DFT results

crystal & symmetry & theory & rms Fermi velocity [10⁵ m/s] \\
\hline
YPtSi & Pnma & r²SCAN & 5.36 \\